Computed values

Q: What does r2SCAN give for a Σ13(320) copper grain boundary?
A: The grain boundary excess energy is 0.85 J m-2, the grain boundary excess volume is 0.282 Å and the resistance-area product is 0.121 fΩ m².

Q: What does r2SCAN (VASP, on a learned potential's structure, cutoff ev: 450, mesh ang: 45, semicore: True) give for a Σ3(111) GB in pure Mo?
A: The grain boundary excess energy is 2.087 J m-2.

Q: What does LDA (VASP, on a learned potential's structure, mesh ang: 45) give for the (11-21) ruthenium grain boundary?
A: The grain boundary excess energy is 1.09 J m-2.